At the PBE0-D3(BJ) level, gaseous PI2 shows a d(P-I), centre to ligand of 2.412 Å, a q(P) of the central atom, IAO of 0.05 e and a Bader charge of the central P atom of 0.28 e.